Computed values

Calculations on LiCoN (Pnma) with r²SCAN yield a conduction-band effective mass of 1.20 m_e.
Calculations on C8H5N4NaO4 (P-1) with r²SCAN+rVV10 yield a conduction-band effective mass of 6.60 m_e.
Calculations on orthorhombic Ba3InP3 (No. 64) with r²SCAN+rVV10 yield a conduction-band effective mass of 0.65 m_e.
Calculations on tetragonal PdCrGeO6 (No. 102) with r²SCAN yield a conduction-band effective mass of 13.00 m_e.
With r²SCAN, we obtain for trigonal Ag2Sc2ZrS6 (No. 162) a conduction-band effective mass of 0.64 m_e.
With r²SCAN, we obtain for monoclinic Sr2YNbO6 (No. 12) a conduction-band effective mass of 0.95 m_e.
With r²SCAN+rVV10, we obtain for RbK2Bi (P-6m2) a conduction-band effective mass of 0.12 m_e.
With r²SCAN, we obtain for TlAtO3 (R3m) a conduction-band effective mass of 0.39 m_e.
With r²SCAN+U, we obtain for LaYMo2O8 (I-4) a conduction-band effective mass of 7.00 m_e.
With r²SCAN+rVV10, we obtain for rhombohedral Pb3Sb2Te2S4 (No. 166) a conduction-band effective mass of 0.15 m_e.
Calculations on monoclinic PbCd2Br6 (No. 12) with r²SCAN+rVV10 yield a conduction-band effective mass of 0.54 m_e.
Calculations on monoclinic K3Sr2IrO6 (No. 12) with r²SCAN yield a conduction-band effective mass of 9.00 m_e.